DFT results

gaseous Si(iBu)F2⁻, singlet, anion of: difluoro(isobutyl)silicon by ωB97X-D3(BJ) => energy of zero-point vibrations 3.441 eV
gaseous Ba(OH)2⁻, doublet, anion of: dihydroxobarium by ωB97X-D3(BJ) => energy of zero-point vibrations 0.628 eV, harmonic frequency of the softest vibrational mode 96 cm-1, highest normal-mode frequency (harmonic) 3955 cm-1
gaseous SnCl2Br⁻, singlet, anion of: bromodichlorotin by ωB97X-D3(BJ) => energy of zero-point vibrations 0.068 eV
gaseous SeO2Br⁺, singlet, rearranged, cation of: bromodioxoselenium by ωB97X-D3(BJ) => energy of zero-point vibrations 0.201 eV